Task: estimate the GGA-PBE result for zincblende SiSn.
Answer: enthalpy of formation 0.15 eV/atom

Q: What does revTPSS give for cubic tin germanide (SnGe) (F-43m, no. 216)?
A: The volume is 28.9 A^3/atom.